compound; symmetry; system; functional; remark; formation energy [eV/atom]
CaS2; C2/c; -; r²SCAN; -; -1.6
rhombohedral Pd3Si2; R-3m, no. 166; -; HSE06; -; -0.5
rhombohedral ordered Cd0.25Hg0.75Se0.25Te0.75; R3m, no. 160; -; PET-OMAD-S (machine-learned potential); -; -0.2
monoclinic Cs2KInBr4; P2/m, no. 10; -; r²SCAN; -; -1.8
BaAg2GeS2Te2; C2; -; r²SCAN; -; -0.8
tetragonal Hf2Bi; I4/mmm, no. 139; -; rMS-RPBEl; -; -0.1
orthorhombic ordered Rb0.5K0.25Na0.25AuSe0.5S0.5; Imm2, no. 44; -; WC; doubtful: it includes the strain energy of another functional's geometry; -0.6
tetragonal LiFeI4; I-4, no. 82; -; r²SCAN; not the ground state; -0.9
orthorhombic YAu4In; Cmmm, no. 65; -; optB86b-vdW; doubtful: it includes the strain energy of another functional's geometry; -0.5
Sc2InYN4; P4mm; -; PBEsol; -; -1.4
tetragonal CdSc2Ag; P4/mmm, no. 123; -; PBEsol; -; -0.3
monoclinic Ga2AlAsSe2S; Cm, no. 8; -; LDA; -; -0.6
CsPN2; Fd-3m; -; MACE-MPA-0 (machine-learned potential); -; -0.4
Ta3MoAs4; C2; -; PBEsol; -; -0.5
Al2SbAs; P-4m2; 3 + 3 superlattice; PET-OMat-S (machine-learned potential); -; -0.3
rhombohedral Pb3Bi2Te6; R-3m, no. 166; -; r2SCAN+rVV10+SOC; -; -0.3